DFT results

Compound	System	Theory	Remark	Mean BEC of Ni [e]	Mean BEC of Hf [e]	Mean BEC of O [e]
monoclinic HfO2, space group P21/c, doped with nickel (9.38% of cation sites) and containing 4.69% compensating oxygen vacancies	fully relaxed Hf29Ni3O61 supercell, one special quasi-random structure	r²SCAN+rVV10	an electronic state is unsure	2.15	5.06	-2.51